Q: What does GAM give for Bi4O7 in P-1?
A: The conduction-band effective mass is 1.31 m_e.

Q: What does TASK give for Zr substituting for Co in CoSn2 in I4/mcm (1 in 8)?
A: The DOS within ~0.4 eV of E_F is 0.543 states/eV per atom.

Q: What does r²SCAN give for Li substituting for Zn (site 2 of 2) in CdHg2Zn2Te5 in P1 (1 in 6)?
A: The theoretical largest energy gap near the Fermi level is 0.571 eV and the theoretical electronic gap between occupied and empty levels is 0.000 eV.

Q: What does HSE06 give for K incorporated on the Sr sublattice in SrP₄ in P-1 (1 of 6 replaced)?
A: The theoretical largest energy gap near the Fermi level is 0.886 eV and the theoretical electronic gap between occupied and empty levels is 0.000 eV.

Task: estimate the r2SCAN+SOC result for Mn incorporated on the Mo sublattice (next to 8 Ta) in Ta₅Mo₄ in P-3m1 (1 of 16 replaced).
Answer: DOS within ~0.4 eV of E_F 0.759 states/eV per atom

Q: What does BEEF-vdW give for Ba4Zn2In in R-3m?
A: The DOS within ~0.2 eV of E_F is 0.940 states/eV per atom.

Q: What does r2SCAN+SOC give for TaWMoSi₆ in I4mm (remark: doubtful: it includes the strain energy of another functional's geometry)?
A: The formation energy from the elements is -0.37 eV atom⁻¹.

Task: estimate the HSE06 result for a neutral Pd vacancy in MgLa2Pd2 in P4/mbm (30-atom cell).
Answer: DOS within ~0.4 eV of E_F 0.604 states/eV per atom

Q: What does PBEsol give for Bi incorporated on the Nb sublattice (site 1 of 2) in HfNbN₂ in P-6m2 (1 of 12 replaced)?
A: The substitution energy is 6.35 eV.

Q: What does MACE-MPA-0 (machine-learned potential) give for the (10-10) Ta₂RuFe₃ surface in P6₃/mmc (8.2 Å thick film)?
A: The surface formation energy is 2.48 J/m2.

Task: estimate the PBEsol result for Ge incorporated on the Ga sublattice (10-fold site) in BaZn₂Ga₆ in P4/mmm (1 of 24 replaced).
Answer: DOS within ~0.4 eV of E_F 0.331 states/eV per atom

Task: estimate the r²SCAN result for the (110) IrGeP surface in Pmn2₁ (10.1 Å thick film).
Answer: surface formation energy 1.38 J/m2